Calculations on the (111) surface of orthorhombic CoGe2 in Cmce, No. 64 (no spin) with r2SCAN meta-GGA yield a surface energy σ of 1.2 J/m². Calculations on the (0001) surface of rhombohedral SnSb4As3 in R3m, No. 160 with r2SCAN meta-GGA yield a surface energy σ of 0.1 J/m². Calculations on the (10-11) surface of trigonal TaSnInO6 in P321, No. 150 with r2SCAN meta-GGA yield a surface energy σ of 1.2 J/m². Calculations on the (100) surface of L10 NiFe with r2SCAN meta-GGA yield a surface energy σ of 2.6 J/m². Calculations on the (110) surface of monoclinic Ag2NOF7 in P21, No. 4 with r2SCAN+rVV10 (remark: may be polar) yield a surface energy σ of 0.3 J/m². With r2SCAN meta-GGA, we obtain for the (001) surface of Cs4BiSb3 in P21 (remark: may be polar) a surface energy σ of 0.2 J/m². Calculations on the (313) surface of Cr3Al2Ge4 in Fdd2 with r2SCAN meta-GGA yield a surface energy σ of 0.9 J/m². Calculations on the (110) surface of AgZnBeAlSe4 in I-4 with r2SCAN meta-GGA yield a surface energy σ of 0.6 J/m². With r2SCAN+rVV10, we obtain for the (001) surface of tetragonal In5SbTe4 in I4/mmm, No. 139 a surface energy σ of 0.4 J/m². Calculations on the (110) surface of triclinic Cd3Li2SiTe3S3 in P1, No. 1 with r2SCAN meta-GGA yield a surface energy σ of 0.3 J/m². Calculations on the (102) surface of RuS2 in Pbca with r2SCAN meta-GGA yield a surface energy σ of 1.4 J/m². With r2SCAN meta-GGA, we obtain for the (010) surface of Be2GeSiN4 in Pmn21 a surface energy σ of 1.3 J/m².